Formula; System; Method; Remark; Result
fluorine-on-oxygen substitutional defect in amorphous indium-gallium-zinc oxide (In:Ga:Zn molar ratio of 2:3:1); O site, d(O–Ga) = 1.86, 1.87 Å and d(O–In) = 2.30 Å in the pristine structure, EF = E_CBM, chemical potentials from ½F2 and ½O2; HSE; "a learned potential made the glass; not checked against measurements; one site in one model; includes a lasting rearrangement of the glass"; formation energy in charge state +1 -0.73 eV
Rh(cod)Cp adsorbed on Rh(211) precovered with 11.2 H per nm²; 1.78 nm² cell, cod: 1,5-cyclooctadiene; r2SCAN+rVV10//rev-vdW-DF2; "the same calculation in rev-vdW-DF2 missed its lab check on clean surfaces; the slab's lower magnetic state isn't used"; "formation energy (against Rh(cod)Cp(g)) -3.03 eV; shift in adsorption energy vs. the clean surface (positive if weaker) 0.74 eV"
a Si vacancy near the interface of SiO2 on 4H-SiC(11-20); 2.3 Å into the 4H-SiC from interface 1, at a site bonded to 4 C, Fermi level at the VBM of 4H-SiC, against Si; HSE; "one site in one model; the defect moves or rebonds away from this site; its rebonding leaves an atom further out short of a bond; not checked against measurements"; "defect formation energy in charge state +2 3.71 eV; defect formation energy in charge state +1 4.81 eV"
Al(C2H5)(acac) adsorbed on Al/Cu-terminated θ-CuAl2(101); acac: acetylacetonate; optB88-vdW//rev-vdW-DF2; the same calculation in rev-vdW-DF2 missed its lab check; formation energy ΔEf with respect to solid aluminum and gaseous CH4, H2O and H2 3.02 eV
atomic H on Si-precovered Ru(10-15) (17.7 Si/nm²); lateral cell area: 1.35 nm²; rev-vdW-DF2; "this method missed its lab check on clean surfaces; the surface itself rearranges; the layer rearranges into a lower form than its reference; the layer is metastable"; "ΔEf (vs. H2(g)) -0.73 eV; shift in adsorption energy vs. the clean surface (positive if weaker) -0.09 eV"
W* on Si-terminated tetragonal WSi2(112) with additional Si preadsorbed at a coverage of 14.5 nm⁻²; lateral cell area: 1.24 nm²; r2SCAN+rVV10//rev-vdW-DF2; "the same calculation in rev-vdW-DF2 missed its lab check on clean surfaces; an adsorbed state may be short-lived; the search may have missed a lower arrangement of the layer"; "formation energy with solid elemental W as reference 0.66 eV; shift in adsorption energy vs. the clean surface (positive if weaker) -0.86 eV"
CCCH2CH2CO adsorbed on Ir(100); -; optB88-vdW//rev-vdW-DF2; the same calculation in rev-vdW-DF2 missed its lab check; reaction energy to form it from the gases CH4, H2O and H2 4.00 eV
oxygen vacancy (V_O) close to the interface of ZnO(11-20) with amorphous Al2O3; 3-coordinate site (bonded to Al) in a-Al2O3, 2.3 Å away from interface 2, electron chemical potential at the ZnO VBM, O2 molecules as reservoir; HSE; "one site in one model; a nearby site is lower; a lower state of another sort isn't counted; not converged with the cell's size; a lower structure may be missing; not checked against measurements"; defect formation energy in charge state +2 1.19 eV
Ni(CH3CH(CH3)NC(CH3)NC(CH3)CH3) adsorbed on Al-terminated NiAl(100); -; r2SCAN+rVV10//rev-vdW-DF2; the same calculation in rev-vdW-DF2 missed its lab check; formation energy ΔEf with respect to solid nickel and gaseous CH4, NH3 and H2 5.32 eV
CH2* on Si-terminated NiSi2(111) precovered by CH3* at 5.2 nm⁻²; lateral cell area: 1.15 nm²; RPBE//rev-vdW-DF2; the same calculation in rev-vdW-DF2 missed its lab check on clean surfaces; "energy of formation from CH4(g) and H2(g) 1.68 eV; shift in adsorption energy vs. the clean surface (positive if weaker) 0.23 eV"
SiHN(C(CH3)(NCH3))(CH3) at the Co/Si-terminated CoSi2(110) surface; -; r2SCAN+rVV10//rev-vdW-DF2; the same calculation in rev-vdW-DF2 missed its lab check; formation energy ΔEf with respect to gaseous CH4, NH3, SiH4 and H2 2.80 eV
SiH3SiH2* on Si-terminated Mo3Si(110) precovered by CO* at 3.0 nm⁻²; lateral cell area: 1.35 nm²; r2SCAN+rVV10//rev-vdW-DF2; "the same calculation in rev-vdW-DF2 missed its lab check on clean surfaces; an adsorbate has partly split"; "energy of formation from SiH4(g) and H2(g) -2.05 eV; shift in adsorption energy vs. the clean surface (positive if weaker) 0.02 eV"
cyclo[CH2CH2CH2CH2CH] adsorbed on Si/Ti-terminated C54-TiSi2(131) (axes a < b < c); -; rev-vdW-DF2; this method missed its lab check; energy of formation from CH4(g) and H2(g) 3.03 eV
Hf(MeCp)2(NH) adsorbed on Hf/N-terminated HfN(100); -; RPBE//rev-vdW-DF2; "the same calculation in rev-vdW-DF2 missed its lab check; an adsorbate's ring lies on the surface, and has nearly left its metal"; formation energy ΔEf with respect to solid hafnium and gaseous CH4, NH3 and H2 12.45 eV
a Si vacancy near the interface of SiO2 on Si(111); 3.8 Å into the Si from interface 2, at a site bonded to 4 Si, Fermi level at the VBM of Si, against Si; HISS; "one site in one model; a nearby site is lower; a lower state of another sort isn't counted; not checked against measurements"; "defect formation energy in charge state +1 4.19 eV; defect formation energy in charge state -1 5.47 eV"
atomic C adsorbed on Al-terminated D023-ZrAl3(110); -; r2SCAN+rVV10//rev-vdW-DF2; the same calculation in rev-vdW-DF2 missed its lab check; energy of formation from CH4(g) and H2(g) 2.18 eV